Calculated properties

Pd9CuSn2 (space group P4/mmm) (-1% uniaxial strain along [110]) was studied in PET-OMat-S (machine-learned potential), where its energy relative to the unstrained cell equals 0.561 meV/atom and its uniaxial stress, positive in tension equals -1.152 GPa.